First-principles data

1. K2NiF4-type SRO214(100) surface, 7.7 Å thick: HSE06 calculated bandgap 0.00 eV